With PBEsol on r²SCAN geometries, we obtain for a vacancy of W in amorphous W36Si14N50 (mean over sites) (remark: not checked against measurements; a learned potential made the glass; some hops don't start from their lowest state; sites were chosen for an easy hop of the host's atom) a vacancy hopping barrier through exchange with a neighbouring W atom of 1.49 eV.